Simulation summary

Br overlayer of adatoms on Si-terminated Mo5Si3(110), 1.01 nm² cell by rev-vdW-DF2 (remark: the surface itself rearranges; at best metastable in rev-vdW-DF2) => work function at a coverage of 10.9 per nm² 5.45 eV, mean atoms-in-molecules (Bader) net charge per adsorbate at 10.9 per square nanometre -0.49 e
p(2×2) asymmetric-dimer reconstruction of clean Si(100), O atom (in ClMoO2; bonded to Mo) of the adsorbed product of the step MoO2Cl2 → MoO2Cl* + Cl*, coverage 0.85 per nm² by r2SCAN ΔSCF on r2SCAN+rVV10 geometries (remark: not checked against measurements; the product may have lower forms; less sure, as electrons probably drifted into a level that the hole pulls down) => O 1s core-level shift (CLS) from the line of O bound to Mo in gas-phase MoO2Cl2 -2.62 eV, final-state relaxation contribution to the O 1s chemical shift from oxygen bonded to molybdenum in the free MoO2Cl2 molecule -2.37 eV
aqueous Si(CH3)(NH2)2-NHSiH3 + H3PO4 reaction (Si–N cleavage, SiCN cluster model), 3 further explicit waters, etchant at 1 mol/L, associative path by ωB97M-V/SMD//B3LYP-D4 (remark: this method missed its lab check; probably overstates the barrier, as another protonated group would leave first; ωB97M-V's Si-N barriers are far below those from measured etch rates) => gas-phase electronic term ΔE‡_gas of the Gibbs energy of activation at 25 °C 162.8 kJ/mol, continuum solvation contribution to ΔG‡ at 25 °C -97.5 kJ/mol, zero-point vibrational energy (ZPVE) contribution to the Gibbs energy of activation at 25 °C -6.5 kJ/mol, thermal enthalpy correction to ΔG‡ (excluding ZPE) at 25 °C -4.8 kJ/mol, −TΔS‡ at 25 °C 8.6 kJ/mol
gaseous ZnCl2(NCMe), name: (acetonitrile)dichlorozinc by binary-encounter-Bethe (BEB) theory on Hartree-Fock orbitals with an ωB97M-V threshold (remark: not checked against measurements) => Maxwellian EII rate coefficient at kT_e = 2 eV 3.5e-16 m³/s, Maxwellian EII rate coefficient at kT_e = 3 eV 3e-15 m³/s, Maxwellian EII rate coefficient at kT_e = 5 eV 2e-14 m³/s, Maxwellian EII rate coefficient at kT_e = 10 eV 1e-13 m³/s
single Ti atom on suspended pristine single-layer 1H-MoS2, 6% biaxial tension applied, where it lands by r2SCAN+rVV10 (remark: this method missed its lab check) => out-of-plane distance from the center plane of the sheet 2.89 angstrom
a free-standing (011) film of 8 cation layers cut from monoclinic (P21/c) HfO2, with 1 H2O taken up on each face per 37 Å² cell by r2SCAN on r2SCAN+rVV10 geometries (remark: not checked against measurements) => energy measured from the monoclinic (P21/c) bulk and a reservoir of free H2O at 0 K 214.9 meV per cation
AlClF2 adsorbed on the Al-terminated RuAl(100) surface by detailed balance with unit sticking on r2SCAN+rVV10//rev-vdW-DF2 (remark: the same calculation in rev-vdW-DF2 missed its lab check on binding energies) => desorption rate constant at 200 °C, log10(k/s⁻¹) -14.3, desorption rate constant at 300 °C, log10(k/s⁻¹) -8.8, desorption rate constant at 400 °C, log10(k/s⁻¹) -5.0
bare Cu(111), reaction Ru(EtCp)2 → C14H17Ru* + H* (by C-H scission; Ru(EtCp)2 = bis(ethylcyclopentadienyl)ruthenium) at a full inhibitor layer of butanethiol (bound by BuSH → C4H9S* + ½ H2; 6.1 per nm²), 1.48 nm² cell, gas at 10 Pa by transition-state theory on rev-vdW-DF2//r2SCAN+rVV10 (remark: not checked against measurements; a surface atom is drawn up, over an unknown barrier; from a constrained structure, not a true saddle; the final products' energy is unknown; with estimated vibrations) => log10(r_net / s⁻¹) per site at 150 °C, competing reactions neglected -34.5, log10(r_net / s⁻¹) per site at 250 °C, competing reactions neglected -28.0, log10(r_net / s⁻¹) per site at 350 °C, competing reactions neglected -23.6
diffusion of subsurface H toward the Rh(111) surface, 1.8 H atoms/nm², from its most stable site up to 2.15 Å deep to that on the surface, no tunneling by BEEF-vdW + harmonic transition-state theory on rescaled rev-vdW-DF2 geometries and vibrations => log10 of the rate coefficient in 1/s at 200 °C 12.4, log10 of the rate coefficient in 1/s at 300 °C 12.5, log10 of the rate coefficient in 1/s at 400 °C 12.6
α-cristobalite SiO2(101) slab with single (Q3) silanols at a coverage of 4.9 nm⁻², Hf atom (in C6H18HfN3; bonded to 3 N, and to 2 O of the surface) of the adsorbed product of the step O-Hf(NEtMe)3* + NH3 → O-Hf(NH2)(NEtMe)2* + HNEtMe (earlier: Hf(NEtMe)4 binds at O-H and loses NEtMe as HNEtMe), coverage 0.61 per nm² by r2SCAN ΔSCF on r2SCAN+rVV10 geometries (remark: its lab check passed, but had no case like this; its calibration, in a metal, may not carry over; the product may have lower forms; less sure for a transition metal in a compound) => Hf 4f7/2 core-electron binding energy (CEBE) from the adsorbate-free substrate's vacuum level on a scale anchored to one measured line 21.04 eV
low-density amorphous InGaZnO4 (4.75 g/cm³), O atom (bonded to 2 In and 2 Zn; 2.68 Å from the defect) at an O vacancy (charge 0; the missing O was bonded to 3 In and 1 Ga; nearest metals In at 2.0 Å, Ga at 2.0 Å, In at 2.2 Å, In at 2.5 Å and Zn at 3.5 Å) by LAK on r2SCAN geometries (remark: such values missed their lab check; a learned potential made the glass) => C_Q(¹⁷O) -2.96 MHz
IrI(CO)⁻ + CO⁺ ion-pair channel of gas-phase IrI(CO)2 under electron impact by ωB97M-V//ωB97X-D3(BJ) (remark: not checked against measurements) => thermochemical reaction threshold ΔE(0 K) 13.19 eV